Computed values

Calculations on the gas-phase reaction NbF4(NH2) → NbF4 + NH2 with r2SCAN-D4//PBE0-D3(BJ) (remark: not checked against measurements) yield a bond-breaking enthalpy at 298 K of 347.0 kJ mol⁻¹.